Au at a Σ3(110) twist GB in bcc Mo, areal solute density 1/0.84 nm⁻² by RPBE (remark: only its sign in r2SCAN was checked against measurements) -> Rice-Wang strengthening energy per solute atom (positive = strengthening, negative = embrittling), solute in its most stable site on either fracture surface -1.53 eV
H-terminated Si(100)-(2×1) (one H per dimer atom), gain peak (mostly the Si-H stretch of SiH bonded to three Si; the higher in wavenumber of 2 such) in the infrared difference spectrum (after less before, reacting groups only, field normal to the surface, 20 cm-1 line width) of the step Si-H* + Hf(NEt2)4 → Si-Hf(NEt2)3* + HNEt2, slab model with a cell area of 1.2 nm² by r2SCAN+rVV10 (remark: not checked against measurements; the product may have lower forms) -> IR intensity gained per cell (single-line equivalent at equal height) 11 km/mol
surface-fluorinated monoclinic HfO2(-111) (F coverage: 18.3 atoms/nm²), etch step *HfF4 + *O + HF(g) + HF(g) → *HfF4-F + *O-H + HF(g) (HF splitting its H-F bond over HfF4 and O, with a second HF as the proton's relay), starting geometry around one Hf atom: Hf-O bonds of 1.96, 1.98, 2.22 Å, Hf-F bonds of 2.01, 2.05, 2.14, 2.34 Å, in a cell of 1.31 nm² by ωB97M-V//r2SCAN+rVV10 (remark: not checked against measurements; the product is barely a minimum; the surface is metastable, as it has a lower form) -> reverse activation barrier relative to the adsorbed products 0.07 eV
cleavage of the In–N bond by H3PO4 in water for the In(OH)2(H2O)-NH2 cluster model of InN, 3 extra explicit H2O, [etchant] = 1 M, incoming ligand coordinates to the metal first by PBE0-D3(BJ)/SMD//B3LYP-D4 (remark: this method missed its lab check; includes the metal's uptake of water; the metal may hold too few waters) -> G(reactant complex) − G(separated reactants) at 25 °C -56.6 kJ/mol, Gibbs free energy of the first intermediate (bond intact, new non-water ligand on the metal) relative to the separated reactants at 25 °C -68.8 kJ/mol, Gibbs free energy of TS2 (In–O bond formation) relative to the separated reactants at 25 °C -51.7 kJ/mol, relative free energy of the bond-intact second intermediate bearing a new non-aqua ligand on the metal (25 °C, sum of isolated reactants set to zero) -65.0 kJ/mol, TS3 free energy vs. free reactants (In-N bond rupture, 25 °C) -9.6 kJ/mol
OH-terminated α-cristobalite SiO2(101) with 4.9 single Si-OH groups per nm², band of the O-H stretch of OH bonded to Si (the higher in wavenumber of 2 such; one mode per cell) at the reacting site after the step Zn-O-H* + HfCl4 → Zn-O-HfCl3* + HCl (earlier: ZnMe2 binds at O-H and loses Me as CH4, then H2O replaces the grafted group's Me with OH, releasing CH4), slab model with a cell area of 1.6 nm² by rev-vdW-DF2 (remark: not checked against measurements; the product may have lower forms) -> IR intensity per cell with the field normal to the surface 39 km/mol
Wulff shape of β (C2/m) Ga2O3, with water at a chemical potential of -1.5 eV from a free molecule's energy at 0 K, built from the faces (-201), (001), (010), (100) by r2SCAN+rVV10 (remark: not checked against measurements) -> fraction of the total facet area that is (100) 36 %, fraction of the total facet area that is (001) 24 %, fraction of the total facet area that is (-201) 15 %, fraction of the total facet area that is (010) 26 %
a-In2O3, O atom (neighbours In at 2.11 Å (which has 5 O), In at 2.15 Å (5 O), In at 2.19 Å (6 O)), pristine, quenched model 7, 1 eV broadening, energies calibrated against the measured ZnO peak by LAK with a full core hole on r2SCAN geometries (remark: such values missed their lab check; a learned potential made the glass) -> photon energy at which the O K-edge absorption cross section first reaches 0.25 Mb 531.03 eV, O K-edge absorption centroid position in the 528–548 eV window 538.38 eV, oxygen K-edge absorption peak energy (1st of 2 peaks) 532.8 eV, energy of the 2nd of 2 maxima in the oxygen K-edge X-ray absorption spectrum 537.0 eV
a shorted capacitor of polar (Pca21) ZrO2 (111) between Ru(0001) electrodes, 6 cation planes thick, hcp Ru strained to fit the film, abrupt single-domain model, polarization counted from cubic fluorite, with 1/2 F added for each outermost cation at its top interface, polarized away from the top interface, planes counted from the interface that the polarization points away from by r2SCAN+rVV10 (remark: not checked against measurements) -> layer-projected DOS at the Fermi energy, cation layer 1 0.025 per eV per cation, layer-projected DOS at the Fermi energy, cation layer 2 0.0012 per eV per cation, layer-projected DOS at the Fermi energy, cation layer 3 0.00012 per eV per cation, layer-projected DOS at the Fermi energy, cation layer 4 0.00031 per eV per cation, layer-projected DOS at the Fermi energy, cation layer 5 0.0055 per eV per cation, layer-projected DOS at the Fermi energy, cation layer 6 0.11 per eV per cation
H-terminated Ge(001)-(2×1), reaction GeH3SiH3(g) + H* → GeH3* + SiH4(g) (exchange with a surface group; the molecule's Ge atom gives one of its own H atoms to the leaving group, and takes the surface's) at a surface Ge atom, 2.56 nm² simulation cell by ωB97M-V//r2SCAN+rVV10 (remark: not checked against measurements) -> reactant adsorption energy (negative if bound) -0.51 eV, reaction energy after desorption of the gaseous product, relative to the separated reactants -0.43 eV, reaction energy from separated reactants to adsorbed products, before desorption -0.72 eV, desorption energy E_des (gaseous product) 0.29 eV
the aqueous equilibrium [Sr(C4H5O6)(H2O)7]⁺ ⇌ [Sr(C4H4O6)(H2O)6] + H2O + H⁺, ligand, in any protonation state: L-tartrate by LC-ωPBE-D3(BJ)/SMD//B3LYP-D4 with no outer waters and a literature proton hydration energy (remark: the same calculation in ωB97M-V/SMD missed its lab check; the method's mean absolute error on like measurements is 4.1 log units) -> −log₁₀ K_a (T = 25 °C) 4.2
Nb_4 on ML 1T-HfS2, most stable three-dimensional or standing geometry by r2SCAN+rVV10 -> r_min(Nb-Nb) within the cluster 2.62 Å, minimum distance to surface S atoms 2.38 Å, sum of the Bader charges of the cluster atoms 2.47 e, Σm_Hirshfeld over the cluster atoms (spin only) 1.2 μ_B, cluster adhesion energy referenced to the unrelaxed gas-phase cluster in its supported shape (positive means bound) 9.15 eV
hydroxylated hexagonal La2O3(0001) at a coverage of 10.0 OH per nm², reaction O-H* + O-Zr(C5H5)(NMe2)2* → (O)2Zr(C5H5)(NMe2)* + HNMe2 (later ligand exchange; following O-H* + ZrCp(NMe2)3 → O-Zr(C5H5)(NMe2)2* + HNMe2; the grafted Zr is bonded to one O and one OH of the surface), 1.20 nm² simulation cell by ωB97M-V//r2SCAN+rVV10 (remark: not checked against measurements) -> energy of reaction to the separated products, best of the sites examined -0.08 eV